Simulation summary

- MnFeNi2 [Pmmm]: SevenNet-l3i5 (machine-learned potential) modulus of rigidity (Hill average) 64.36 GPa, Young's modulus E in the Hill approximation 167.6 GPa
- PtFeCoNi [Pmm2]: MACE-MPA-0 (machine-learned potential) modulus of rigidity (Hill average) 77.97 GPa, Young's modulus E in the Hill approximation 206.2 GPa, Poisson's ratio (Voigt–Reuss–Hill average) 0.323, polycrystalline longitudinal sound velocity 4.955 km/s, S-wave velocity of the polycrystalline material 2.536 km/s, θ_D from the mean sound velocity 363.3 K